When patronite VS4 in No. 15 is calculated with r2SCAN+rVV10, the net magnetic moment μ is 0.00 Bohr magnetons per atom.